| Crystal | System | Method | Remark | Integrated IR absorption intensity per cell, polarised along the surface normal [km/mol] |
|---|---|---|---|---|
| Si(001)-2×1 with all other surface sites capped by H | band of the bend of H bonded to two Si (the lower in wavenumber of 2 such; one mode per cell) at the reacting site after the step Cl* + H* → HCl(g) (with both atoms from the first of two neighbouring top atoms that aren't dimerised (SiH-Cl and SiH-H); each site atom also has an outer H), 2.4 nm² cell | DFT-PBEsol | not checked against measurements; the product may have lower forms | 0.0 |
| hydroxylated α-cristobalite SiO2(101) (single silanols, 4.9 OH/nm²) | band of the O-H stretch of hydrogen-bonded OH bonded to Si (the lower in wavenumber of 2 such; one mode per cell) at the reacting site before the step O-Hf(C5H5)(NMe2)2* → O-HfH(C5H5)(NMe2)* + MeN=CH2 (earlier: HfCp(NMe2)3 binds at O-H and loses NMe2 as HNMe2), 1.6 nm² cell | r²SCAN+rVV10 | not checked against measurements | 860 |